Calculated properties

Substitutional Mn on the Si site (site 3 of 3) in 6H-SiC (1 in 24) was studied in DFT (r2SCAN), where its lattice parameter along the a axis equals 3.085 Å, its cell parameter along the c axis equals 15.13 Å, its doped-site bond distance d_avg, averaged over the 4 nearest neighbours equals 1.964 Å and its atomic volume change ΔΩ/Ω0 equals 0.586 %.
In2Ga5P6As [#1] was studied in DFT (r2SCAN), where its lattice parameter along the a axis equals 3.956 Å, its lattice parameter b equals 8.895 Å and its cell parameter along the c axis equals 9.722 Å.
Within DFT (PBEsol), substitutional La on the Np site in YNpSb2 [#123] (1 in 8) is found to have a lattice parameter along the a axis of 4.343 Å, a cell parameter along the c axis of 6.124 Å, a doped-site bond distance d_avg, averaged over the 6 nearest neighbours of 3.133 Å and an atomic volume change ΔΩ/Ω0 of 1.195 %.
Within DFT (r2SCAN), Ni2AuIn4 [#166] is found to have a lattice parameter along the a axis of 4.196 Å, a cell parameter along the c axis of 27.13 Å, a mass density of 9.318 g/cm3, a mean nearest-neighbour distance of 2.638 Å and a shortest interatomic distance of 2.631 Å.
Substitutional Mo on the Si site in orthorhombic SiSe2 (1 in 12) was studied in r2SCAN+D3(BJ), where its lattice parameter along the a axis equals 5.825 Å, its lattice parameter b equals 9.873 Å, its cell parameter along the c axis equals 5.886 Å, its doped-site bond distance d_avg, averaged over the 4 nearest neighbours equals 2.379 Å and its atomic volume change ΔΩ/Ω0 equals 0.624 %.
Substitutional Br on the Se site (next to 3 Ag and 1 Cr) in SrAgCrSe3 [#11] (8.33% Br) was studied in DFT (r2SCAN), where its lattice parameter along the a axis equals 7.824 Å, its lattice parameter b equals 3.968 Å, its cell parameter along the c axis equals 9.359 Å, its doped-site bond distance d_avg, averaged over the 4 nearest neighbours equals 2.994 Å and its atomic volume change ΔΩ/Ω0 equals 2.046 %.
Within DFT (PBEsol), substitutional N on the O site (6-fold site) in 12R-Ba4CeMn3O12 (1 in 36) (remark: not the ground state) is found to have a lattice parameter along the a axis of 5.754 Å, a cell parameter along the c axis of 28.68 Å, a doped-site bond distance d_avg, averaged over the 2 nearest neighbours of 1.820 Å and an atomic volume change ΔΩ/Ω0 of 0.108 %.
Within DFT (r2SCAN), RuRh2NiAl4 [#99] is found to have a lattice parameter along the a axis of 2.978 Å, a cell parameter along the c axis of 11.62 Å, a mass density of 7.634 g/cm3, a mean nearest-neighbour distance of 2.534 Å and a shortest interatomic distance of 2.495 Å.
Br substituting for I in Cs2CaCl2I2 [I4/mmm] (1 in 10) was studied in DFT (r2SCAN), where its lattice parameter along the a axis equals 5.476 Å, its cell parameter along the c axis equals 19.08 Å, its average distance from the dopant atom to the nearest neighboring atom equals 2.875 Å and its atomic volume change ΔΩ/Ω0 equals -0.685 %.
Within rVV10, Mo3VS6Se2 [#187] is found to have a lattice parameter along the a axis of 3.248 Å and a cell parameter along the c axis of 25.09 Å.
Within r2SCAN+D3(BJ), ordered In0.875Ga0.125Se [#156] is found to have a lattice parameter along the a axis of 3.987 Å and a cell parameter along the c axis of 33.60 Å.
eta2-AlCu [#12] was studied in DFT (r2SCAN), where its lattice parameter along the a axis equals 11.97 Å, its lattice parameter b equals 4.059 Å and its cell parameter along the c axis equals 6.845 Å.
Substitutional Zr on the La site (3-fold site) in La7Pt2Te2 [#44] (1 in 21) was studied in DFT (r2SCAN), where its lattice parameter along the a axis equals 4.126 Å, its lattice parameter b equals 16.84 Å, its cell parameter along the c axis equals 10.04 Å, its doped-site bond distance d_avg, averaged over the 3 nearest neighbours equals 3.148 Å and its atomic volume change ΔΩ/Ω0 equals -1.210 %.
Substitutional Si on the N site in In5N2As3 [#8] (1 in 6) was studied in DFT (r2SCAN), where its lattice parameter along the a axis equals 6.910 Å, its lattice parameter b equals 20.60 Å, its cell parameter along the c axis equals 4.003 Å, its doped-site bond distance d_avg, averaged over the 4 nearest neighbours equals 2.554 Å and its atomic volume change ΔΩ/Ω0 equals 3.982 %.
Within DFT (PBEsol), KAgCdSe2 [#2] is found to have a lattice parameter along the a axis of 5.662 Å, a lattice parameter b of 7.045 Å and a cell parameter along the c axis of 7.282 Å.
Within DFT (r2SCAN), VTaO4 [#119] is found to have a lattice parameter along the a axis of 3.888 Å and a cell parameter along the c axis of 9.631 Å.
Within r2SCAN+D3(BJ), As substituting for S (site 2 of 2) in SeS [P212121] (1 in 16) is found to have a lattice parameter along the a axis of 6.783 Å, a lattice parameter b of 7.382 Å, a cell parameter along the c axis of 8.467 Å, a doped-site bond distance d_avg, averaged over the 2 nearest neighbours of 2.420 Å and an atomic volume change ΔΩ/Ω0 of 0.214 %.
Within hybrid DFT (HSE06), substitutional S on the Se site in CuAlSnSe4 [#82] (1 in 20) is found to have a lattice parameter along the a axis of 5.650 Å, a cell parameter along the c axis of 11.08 Å, a doped-site bond distance d_avg, averaged over the 3 nearest neighbours of 2.349 Å and an atomic volume change ΔΩ/Ω0 of -0.630 %.
Within DFT (PBEsol), AmOCl [#129] is found to have a lattice parameter along the a axis of 3.946 Å and a cell parameter along the c axis of 6.682 Å. Experimentally, it has a = 4, c = 6.78 Å (tetragonal).
Hf4RuCo [#123] was studied in DFT (r2SCAN), where its lattice parameter along the a axis equals 3.215 Å, its cell parameter along the c axis equals 10.52 Å, its mass density equals 13.36 g/cm3, its mean nearest-neighbour distance equals 2.777 Å and its average nearest-neighbor distance around Co (CN = 8) equals 2.767 Å.
Ge substituting for Sn in A15 V3Sn [Pm-3n] (1 in 8) was studied in DFT (r2SCAN), where its lattice parameter along the a axis equals 4.912 Å, its doped-site bond distance d_avg, averaged over the 12 nearest neighbours equals 2.655 Å and its atomic volume change ΔΩ/Ω0 equals -1.398 %.
Within DFT (r2SCAN), ordered Sn0.4375Ge0.5625 [#156] is found to have a lattice parameter along the a axis of 4.280 Å and a cell parameter along the c axis of 28.33 Å.
Within DFT (r2SCAN), substitutional Sb on the Ir site in RhIr2Te6 [#12] (1 in 12) is found to have a lattice parameter along the a axis of 20.11 Å, a lattice parameter b of 4.042 Å, a cell parameter along the c axis of 5.475 Å, a doped-site bond distance d_avg, averaged over the 6 nearest neighbours of 2.929 Å and an atomic volume change ΔΩ/Ω0 of 1.952 %.
Within DFT (r2SCAN), CaPt4Ga6 [#187] is found to have a lattice parameter along the a axis of 7.419 Å and a cell parameter along the c axis of 3.926 Å.
Within DFT (PBEsol), substitutional Pt on the Nb site in rock-salt NbC (1 in 27) is found to have a lattice parameter along the a axis of 4.450 Å, a doped-site bond distance d_avg, averaged over the 6 nearest neighbours of 2.204 Å and an atomic volume change ΔΩ/Ω0 of 0.019 %.
Within DFT (PBEsol), Er substituting for W in wolframite-type MgWO4 [P2/c] (1 in 4) is found to have a lattice parameter along the a axis of 4.714 Å, a lattice parameter b of 5.721 Å, a cell parameter along the c axis of 5.031 Å, a doped-site bond distance d_avg, averaged over the 6 nearest neighbours of 2.114 Å and an atomic volume change ΔΩ/Ω0 of 3.389 %.
Within DFT (r2SCAN), Sc3RhCo2 [P4/mmm] is found to have a lattice parameter along the a axis of 3.157 Å, a cell parameter along the c axis of 9.533 Å, a mass density of 6.214 g/cm3, a mean nearest-neighbour distance of 2.725 Å and a shortest interatomic distance of 2.710 Å.
Within DFT (r2SCAN), substitutional Ga on the Sb site in ZrPd2Sb [#194] (1 in 8) is found to have a lattice parameter along the a axis of 4.432 Å, a cell parameter along the c axis of 8.696 Å, a doped-site bond distance d_avg, averaged over the 6 nearest neighbours of 2.568 Å and an atomic volume change ΔΩ/Ω0 of -1.057 %.
Within DFT (r2SCAN), La2Fe2In [#127] is found to have a lattice parameter along the a axis of 7.438 Å and a cell parameter along the c axis of 4.349 Å.
Within hybrid DFT (HSE06), LiCrGe2O6 [C2/c] is found to have a lattice parameter along the a axis of 10.13 Å, a lattice parameter b of 8.609 Å, a cell parameter along the c axis of 5.497 Å, a mass density of 4.465 g/cm3, a mean nearest-neighbour distance of 1.787 Å and an interaxial angle β in the conventional cell of 111.3 deg.
Within r2SCAN+rVV10, substitutional Bi on the W site (site 2 of 3) in NbW3Se4Te4 [#156] (1 in 9) is found to have a lattice parameter along the a axis of 3.527 Å, a cell parameter along the c axis of 27.00 Å, a doped-site bond distance d_avg, averaged over the 6 nearest neighbours of 2.930 Å and an atomic volume change ΔΩ/Ω0 of 3.635 %.
Within DFT (r2SCAN), substitutional Zn on the Al site in V6AlSn [#200] (1 in 4) is found to have a lattice parameter along the a axis of 4.860 Å, a doped-site bond distance d_avg, averaged over the 12 nearest neighbours of 2.696 Å and an atomic volume change ΔΩ/Ω0 of -0.040 %.